DFT results

N4 Ni7 Sr3 (space group Immm) (j: 0.0, double counting: fixed, bands: pbesol, kelvin: 600) was studied in PBEsol+DMFT at 600 K with J = 0 eV and a fixed double counting, paramagnetic, where its charge gap of the paramagnetic DMFT solution equals 0.0 eV, its correlation-induced mass enhancement calculated with DMFT equals 1.81, its electronic specific heat coefficient γ per formula unit from dynamical mean-field theory equals 70.0 mJ/(mol K²), its largest long-time local moment (z component, paramagnetic DMFT) equals 0.26 μB and its largest equal-time local moment along one axis in DMFT equals 1.05 μB.